Crystal  Case  Method  Remark  a_iso(⁹¹Zr) [MHz]
m-zirconia  C at an interstitial site (Cᵢ), charge -1, spin 1/2, about C1 symmetry, nucleus: Zr with 7 O at 2.05 to 2.34 Å and 1 C at 2.47 Å, 2.47 Å from the atom with the most spin  DFT-HSE06  this charge is never the stable one; the isotropic part is numerically unsure by about 3 MHz; the isotropic part lacks core polarization  8.48